Simulation summary

Li2BaTiO4 in I-42m (+0.75% [001] uniaxial strain) was studied in r2SCAN, where its E_strain equals 0.221 meV/atom and its tension-positive uniaxial stress equals 0.700 GPa.
Within PBEsol, In3Al2As3Sb2 in R3m (+3% biaxial strain parallel to (10-10), zero out-of-plane strain) is found to have an E_strain of 18.92 meV/atom and an average in-plane stress (tensile positive) of 3.353 GPa.
Within PBEsol, magnetite (ferrosoferric oxide) in Fd-3m (ε = +3% along [001], all other strain components zero) (remark: doubtful) is found to have an E_strain of 7.272 meV/atom and a tension-positive uniaxial stress of 8.179 GPa.
Within PET-OMAD-S (machine-learned potential), Na2CaHfTe4 in P2/m ((001) plane strained biaxially by -0.8%) is found to have an E_strain of 0.737 meV/atom and an average in-plane stress (tensile positive) of -0.502 GPa.
Within PBEsol, B19 MoRh in Pmma (ε = +2.4% along [010], all other strain components zero) (remark: doubtful) is found to have an E_strain of 13.48 meV/atom.
Within PBEsol, CdZnSSe in P3m1 (-2.4% biaxial strain parallel to (0001), zero out-of-plane strain) is found to have an E_strain of 12.51 meV/atom and an average in-plane stress (tensile positive) of -3.728 GPa.
rubidium hexafluorobromate(V) in R-3m ((10-10) plane strained biaxially by +1.5%) was studied in PBEsol, where its E_strain equals 0.579 meV/atom and its average in-plane stress (tensile positive) equals 0.355 GPa.
NbCo4Al in F-43m (-0.75% [001] uniaxial strain) was studied in MACE-MPA-0 (machine-learned potential), where its E_strain equals 0.344 meV/atom and its tension-positive uniaxial stress equals -1.215 GPa.
BaPbBO3Br in P3 ((0001) plane strained biaxially by +1.2%) was studied in PBEsol, where its E_strain equals 1.624 meV/atom and its average in-plane stress (tensile positive) equals 0.967 GPa.
Within PBEsol, Ga4P2AsSb in P3m1 (-1% [1-100] uniaxial strain) is found to have an E_strain of 0.517 meV/atom and a tension-positive uniaxial stress of -0.918 GPa.
SnTaNbO6 in Cm ((001) plane strained biaxially by +1%) was studied in PBEsol, where its E_strain equals 1.833 meV/atom and its average in-plane stress (tensile positive) equals 2.038 GPa.
trigonal LN (+3.6% [0001]/[1-100] shear strain) was studied in PBEsol, where its E_strain equals 2.484 meV/atom and its shearing stress equals 2.107 GPa.
Within EAM (force field), B2 NiAl in Pm-3m (-2% uniaxial strain along [110]) is found to have an E_strain of 2.251 meV/atom and a tension-positive uniaxial stress of -3.127 GPa.
Within PBEsol, ordered MgSe0.5Te0.5 in R3m (-3.6% biaxial strain parallel to (0001), zero out-of-plane strain) is found to have an E_strain of 24.28 meV/atom and an average in-plane stress (tensile positive) of -3.896 GPa.
magnesium telluride in R-3m (+2% [11-20] uniaxial strain) was studied in rVV10, where its E_strain equals 1.322 meV/atom and its tension-positive uniaxial stress equals 0.629 GPa.
Ni7Al in I4/mmm (-0.75% biaxial strain in the (100) plane) was studied in PET-OMat-S (machine-learned potential), where its E_strain equals 0.946 meV/atom and its average in-plane stress (tensile positive) equals -1.871 GPa.
YPdP in P63/mmc (+2% biaxial strain in the (0001) plane) was studied in r2SCAN, where its E_strain equals 11.06 meV/atom and its average in-plane stress (tensile positive) equals 4.921 GPa.
hcp gold (ε = +1% along [11-20], all other strain components zero) was studied in r2SCAN (remark: doubtful: the k-mesh, or the interpolation on it, may be too coarse), where its E_strain equals 1.266 meV/atom and its tension-positive uniaxial stress equals 2.218 GPa.
Within r2SCAN, α-gallium(III) nitride ((11-20) plane strained biaxially by +3%) is found to have an E_strain of 25.36 meV/atom and an average in-plane stress (tensile positive) of 11.58 GPa.
Within PBEsol, hexagonal dilithium peroxide ((0001) plane strained biaxially by +0.8%) is found to have an E_strain of 0.397 meV/atom and an average in-plane stress (tensile positive) of 1.783 GPa.
Within PET-MAD-S 1.6+D3(BJ) (machine-learned potential), rock-salt BaTe in Fm-3m (+1.5% biaxial strain in the (001) plane, other dimensions held) is found to have an E_strain of 5.086 meV/atom and an average in-plane stress (tensile positive) of 1.181 GPa.
RbKCaH4 in I4mm (+5.4% shear strain between [001] and [100]) was studied in LDA, where its E_strain equals 1.775 meV/atom and its shearing stress equals 0.583 GPa.
WMo2Cr in F-43m (-2.25% biaxial strain parallel to (001), zero out-of-plane strain) was studied in HSE06, where its E_strain equals 33.21 meV/atom and its average in-plane stress (tensile positive) equals -17.69 GPa.
Within r2SCAN, CaMgTe2 in R-3m ((0001) plane strained biaxially by -3.6%) is found to have an E_strain of 22.53 meV/atom and an average in-plane stress (tensile positive) of -3.569 GPa.
Ga2AlAsSb2 in P3m1 (+1.5% uniaxial strain along [0001]) was studied in HSE06, where its E_strain equals 2.103 meV/atom and its tension-positive uniaxial stress equals 1.649 GPa.
Cd2HfO4 in C2/m ((001) plane strained biaxially by +1.5%) was studied in LDA, where its E_strain equals 2.383 meV/atom and its average in-plane stress (tensile positive) equals 2.164 GPa.
Within PET-OMat-S (machine-learned potential), MnGaGe in P4/nmm (+1.5% [110]/[001] shear strain) is found to have an E_strain of 0.650 meV/atom and a shearing stress of 0.905 GPa.
ordered Sc0.25Al0.75N in Amm2 ((010) plane strained biaxially by +1%) was studied in PET-MAD-S 1.6 (machine-learned potential), where its E_strain equals 2.624 meV/atom and its average in-plane stress (tensile positive) equals 3.661 GPa.
ScAl2N3 in P-6m2 (ε = +1.5% along [1-100], all other strain components zero) was studied in MACE-MPA-0 (machine-learned potential), where its E_strain equals 2.219 meV/atom and its tension-positive uniaxial stress equals 4.167 GPa.
Within rev-vdW-DF2, silicon monotelluride in Cmc2_1 ((010) plane strained biaxially by -2%) is found to have an E_strain of 6.314 meV/atom and an average in-plane stress (tensile positive) of -1.838 GPa.
ordered Ge0.25Si0.75C in P-4m2 (+3% [001] uniaxial strain) was studied in GFN1-xTB (tight binding), where its E_strain equals 7.660 meV/atom and its tension-positive uniaxial stress equals 7.228 GPa.
SrMg2Bi2 in I4/mmm ((001) plane strained biaxially by +2%) was studied in r2SCAN, where its E_strain equals 5.947 meV/atom and its average in-plane stress (tensile positive) equals 1.474 GPa.